We ran r2SCAN on ReMnB<sub>4</sub> in P-6m2 and found that its magnetic moment is 0.0 μ_B/atom. When Ba<sub>2</sub>Bi<sub>2</sub>OSe<sub>4</sub> in P2<sub>1</sub>/m is calculated with r2SCAN, the calculated band-gap energy is 1.2 eV. When K<sub>2</sub>AgHgAsSe in P-3m1 is calculated with r2SCAN+rVV10, the magnetic moment is 0.0 μ_B/atom. We ran the learned potential PET-MAD, at its own relaxed structure and not DFT's on AlHfBO5 in P21/c and found that its volume V after geometry optimisation with a machine-learned force field is 9.63 Å^3/atom, its formation energy from a machine learning potential at its own optimized geometries is -3.183 eV per atom and its MLIP energy above competing phases (MLIP-relaxed structures) is 102 meV atom⁻¹. When Cu<sub>2</sub>ZnMnIn<sub>2</sub>O<sub>6</sub> in Pm is calculated with spin-polarised G0W0@HSE06, the energy of the lowest unoccupied d state relative to the CBM (G0W0 on HSE06) is 4.39 eV. We ran r2SCAN on Y<sub>4</sub>InN<sub>5</sub> in C2/m and found that its bulk elastic modulus is 169 GPa. When YSc<sub>3</sub>Fe<sub>6</sub>Si<sub>2</sub> in P3m1 (u: 6.2, j: 0.6, double counting: fixed, bands: pbesol, kelvin: 600) is calculated with PBEsol+DMFT at 600 K with U = 6.2 eV, J = 0.6 eV and a fixed double counting, the share of the density of states projected onto magnetic ions at the poorer gap edge in dynamical mean-field theory (0 if there is no gap or a wide band sets it) is 0.00 %. When Sb<sub>4</sub>As<sub>2</sub>Te<sub>3</sub> in C2/m is calculated with r2SCAN+rVV10, the heat of formation is 0.0 eV per atom. When BaMnSc2S5 in P21/m is calculated with r2SCAN, the cell volume per atom is 23 Å^3/atom. We ran PBEsol on Na<sub>2</sub>CrN<sub>2</sub> in Ibam and found that its calculated band-gap energy is 0.0 eV. We ran HSE06 on Rb<sub>3</sub>Li<sub>3</sub>CdCoMnSe<sub>6</sub> in C2/m and found that its calculated E<sub>g</sub>^dir is 2.31 eV. We ran r2SCAN on a (102)-oriented surface of MoMnFe in P4<sub>1</sub>22 and found that its surface energy per unit area is 2.5 J m⁻². When Sc<sub>2</sub>CF<sub>2</sub> in P-3m1 is calculated with diffusion Monte Carlo on cohesion (with LDA's fixed nodes), the diffusion Monte Carlo cohesive energy is 6.02 eV per atom. We ran r2SCAN+rVV10 on CuBiSb2 in P4/nmm and found that its magnetic moment is 0.0 μ_B/atom. When ordered Cs<sub>2</sub>Te<sub>0.25</sub>Se<sub>0.75</sub> in Pm is calculated with diffusion Monte Carlo on cohesion (with LDA's fixed nodes), the diffusion Monte Carlo cohesive energy is 2.70 eV per atom. When Fe<sub>3</sub>TiN<sub>4</sub> in I-42m is calculated with PBEsol, the heat of formation is -0.5 eV per atom.